DFT results

Q: What does r2SCAN+D4 give for α-hafnium nitride iodide?
A: The net magnetic moment μ is 0.00 Bohr magnetons per atom.

Q: What does r²SCAN give for CuGaGe (space group F-43m)?
A: The net magnetic moment μ is 0.00 Bohr magnetons per atom.

Task: estimate the r2SCAN+rVV10 result for Sr2PH (space group R-3m).
Answer: net magnetic moment μ 0.00 Bohr magnetons per atom

Task: estimate the r2SCAN+rVV10 result for CPa2S3 (space group Pccm, orthorhombic).
Answer: net magnetic moment μ 0.00 Bohr magnetons per atom